DFT results

We ran AM05 on neutral O in an interstitial position in WB2 (tungsten diboride) in R-3m (36-atom cell, B-rich) (remark: doubtful: it includes the strain energy of another functional's geometry) and found that its defect formation enthalpy ΔH_f is 1.12 eV. We ran PET-OMat-S (machine-learned potential) on a neutral C interstitial in Sr2CuNi3Sb4 in P-4m2 (30-atom cell, from the pure elements) and found that its defect formation enthalpy ΔH_f is 2.53 eV. When a neutral Tl vacancy in rubidium potassium thallium iodide (Rb2KTlI4) in P2/m (32-atom cell, from the pure elements) is calculated with r²SCAN, the defect formation enthalpy ΔH_f is 2.47 eV. When neutral Cu in an interstitial position in In6NPAs4 in Pm (24-atom cell, from the pure elements) is calculated with DFT-LDA (remark: doubtful: it includes the strain energy of another functional's geometry), the defect formation enthalpy ΔH_f is 0.73 eV. When a neutral Co antisite on the Ir site in W-Ir-Co compound W6IrCo in Pm-3 (32-atom cell, from the pure elements) is calculated with r2SCAN+rVV10, the defect formation enthalpy ΔH_f is 0.63 eV. We ran BEEF-vdW on a neutral Pd vacancy in Sc-Co-Pd-Zn compound Sc4CoPd2Zn in R-3m (32-atom cell, from the pure elements) (remark: doubtful: it includes the strain energy of another functional's geometry) and found that its defect formation enthalpy ΔH_f is 2.09 eV. We ran MACE-MPA-0 (machine-learned potential) on a neutral Sb interstitial in Al3AsSb2 in P63mc (48-atom cell, from the pure elements) and found that its defect formation enthalpy ΔH_f is 2.70 eV. We ran SevenNet-l3i5 (machine-learned potential) on a neutral Pt vacancy (site 2 of 5) in Hf-Mn-Pt compound HfMn3Pt12 in P4/mmm (32-atom cell, from the pure elements) and found that its defect formation enthalpy ΔH_f is 1.61 eV. We ran MACE-MPA-0 (machine-learned potential) on a neutral K interstitial in rubidium potassium lead iodide (RbKPb2I6) in R3 (30-atom cell, from the pure elements) and found that its defect formation enthalpy ΔH_f is -1.67 eV. We ran PBEsol+D3(BJ) on a neutral Al antisite on the In site (next to 2 N and 2 P) in In2Al2N3P in Pm (under -2.4% of biaxial strain in the (001) plane (on the ordered crystal's own axes), 32-atom cell, from the pure elements) (remark: doubtful: it includes the strain energy of another functional's geometry) and found that its defect formation enthalpy ΔH_f is -2.81 eV. When a neutral Zn antisite on the Sc site (8-fold site) in Sc-Zn-Al compound Sc4Zn3Al in R-3m (32-atom cell, from the pure elements) is calculated with GGA-PBEsol, the defect formation enthalpy ΔH_f is 0.89 eV. When a neutral Cu antisite on the Hf site (14-fold site) in Hf-Cu-Zn compound Hf4CuZn3 in P4/mmm (32-atom cell, from the pure elements) is calculated with GGA-PBEsol, the defect formation enthalpy ΔH_f is 0.57 eV.